Simulation summary

## FePtF6 [P-31c], spins ferromagnetic
DFT-PBEsol results
mean atomic volume: 12.3 Å3/atom